First-principles data

When benzene adsorbed on bare Rh(111) (coverage 1.01 per nm², intact) is calculated with rev-vdW-DF2, the shortest bond from adsorbate C to surface Rh is 2.18 Å.